Simulation summary

bare TiN(100) versus amorphous SiO2 with 4.1 OH per nm², initial uptake of HfCl4 after the inhibitor butanal (100 Pa; a layer with a one-molecule gap in each cell wherever it stays), precursor at 10 Pa; transition-state theory on rev-vdW-DF2//r2SCAN+rVV10 (no better than guessing on published processes) (remark: this method missed its lab check on sticking probabilities; first steps on ideal surfaces, not a film's selectivity; one patch of a glass that a learned potential made; the slab has a lower form; this approach missed its lab check on selectivity; uptake on TiN(100) is rough); log₁₀(r(TiN(100))/r(SiO2)), T = 150 °C -3.9; log₁₀(r(TiN(100))/r(SiO2)), T = 250 °C -4.4